DFT results

- GaYO3 [P63/mmc]: SevenNet-l3i5 (machine-learned potential) C44 99.76 GPa, ν_H 0.321, v_L (polycrystal) 6.841 km s⁻¹, transverse acoustic velocity v_T in polycrystalline form 3.512 km s⁻¹, Debye temperature (elastic) 500.6 K